Simulation summary

formula; symmetry; case; method; remark; substitutional energy [eV]
Hf5S3Se5Te2; P3m1; Br substituting for Se (site 2 of 5), 1 in 15; r2SCAN+SOC; doubtful: it includes the strain energy of another functional's geometry; 0.20
Sr3BeN2O; P4/mmm; gallium-for-beryllium substitution, on 1 of 4 sublattice sites; WC; doubtful: it includes the strain energy of another functional's geometry; 2.03
In7GaAs4Sb4; Pm; phosphorus-for-arsenic substitution (site 4 of 4), on 1 of 8 sublattice sites; LDA; doubtful: it includes the strain energy of another functional's geometry; 0.04
MnNi6Zn; P4/mmm; indium-for-zinc substitution, on 1 of 4 sublattice sites; PBEsol; -; 0.45
Sc7Si2Te2; Imm2; indium-for-silicon substitution, on 1 of 6 sublattice sites; HSE06; -; 1.09
Yb4As3; I-43d; Lu substituting for Yb, 1 in 16; PET-OMat-S (machine-learned potential); -; 0.10
ScNi2Cu4; I4/mmm; lutetium-for-scandium substitution, on 1 of 4 sublattice sites; PET-MAD-S 1.6 (machine-learned potential); -; -0.11
Hf5Co2Pt; Fmmm; palladium-for-platinum substitution, on 1 of 4 sublattice sites; MACE-MPA-0 (machine-learned potential); doubtful; 1.03
Fe3Si; Fm-3m; lead-for-iron substitution (next to 4 Fe and 4 Si), on 1 of 24 sublattice sites; r²SCAN; -; 3.69
BiNbO4; P-1; molybdenum-for-bismuth substitution (6-fold site), on 1 of 4 sublattice sites; PBEsol; -; 0.61
Zr5Sn3P; P63/mcm; arsenic-for-phosphorus substitution, on 1 of 4 sublattice sites; HSE06; -; 0.62
PtB; R-3m; chlorine-for-boron substitution, on 1 of 14 sublattice sites; PET-MAD-S 1.6 (machine-learned potential); -; 3.46
U3As4; I-43d; Sb substituting for As, 1 in 16; rVV10; doubtful: it includes the strain energy of another functional's geometry; 1.05
enargite-type Cu3PS4; -; selenium-for-sulfur substitution (site 1 of 3), on 1 of 16 sublattice sites; SevenNet-l3i5+D3(BJ) (machine-learned potential); -; 0.58
ordered ScP0.5As0.5; P4/mmm; tin-for-arsenic substitution, on 1 of 8 sublattice sites; r2SCAN+rVV10; -; 3.00
V6GeSb; Pm-3; phosphorus-for-antimony substitution, on 1 of 4 sublattice sites; PBEsol; -; -1.88
rock-salt BaPo; -; cesium-for-barium substitution, on 1 of 16 sublattice sites; PET-MAD-S 1.6 (machine-learned potential); -; 2.19
MgW2O6; Pmn21; lithium-for-magnesium substitution, on 1 of 4 sublattice sites; PBEsol; -; -0.26
Sr2Ga2Al; C2/m; copper-for-gallium substitution (9-fold site), on 1 of 12 sublattice sites; PBEsol; -; 0.86
Cs3Ag3P2; R-3m; Cd substituting for Ag, 1 in 12; BEEF-vdW; doubtful: it includes the strain energy of another functional's geometry; 0.85
InAl4P3Sb2; Cm; carbon-for-phosphorus substitution (site 3 of 3), on 1 of 9 sublattice sites; HSE06; doubtful: it includes the strain energy of another functional's geometry; 2.48
skippenite (Bi2Se2Te); R-3m; Na substituting for Bi, 1 in 14; BEEF-vdW; doubtful: it includes the strain energy of another functional's geometry; 0.21
Ir2Ga; P2/m; Co substituting for Ir (next to 6 Ga and 7 Ir), 1 in 16; r2SCAN+rVV10; -; 0.52
tetragonal AgGaS2; -; ruthenium-for-gallium substitution, on 1 of 10 sublattice sites; PBEsol; -; 2.86
Ti5Ge3; P63/mcm; sodium-for-titanium substitution (8-fold site), on 1 of 20 sublattice sites; r²SCAN; -; 2.84
AuGaSe2; P42/m; arsenic-for-selenium substitution, on 1 of 16 sublattice sites; MS0; doubtful: it includes the strain energy of another functional's geometry; 1.75
YNi2Zn3; P6/mmm; lutetium-for-yttrium substitution, on 1 of 6 sublattice sites; LDA; doubtful: it includes the strain energy of another functional's geometry; 0.15
Cd4Zn4S7Te; Pm; lithium-for-zinc substitution (site 1 of 4), on 1 of 8 sublattice sites; r²SCAN; -; -0.12
IrIn6; P4/mmm; Ge substituting for In (site 1 of 3), 1 in 24; PBEsol; doubtful; 0.14
Ba2As; I4/mmm; P substituting for As, 1 in 10; OFR2; doubtful: it includes the strain energy of another functional's geometry; 0.30
MgCdZn2S4; I-42m; Cl substituting for S, 1 in 20; LDA; doubtful: it includes the strain energy of another functional's geometry; 1.19
In5Al2As7; I-4m2; Pb substituting for In (site 1 of 3), 1 in 10; LDA; doubtful: it includes the strain energy of another functional's geometry; 1.07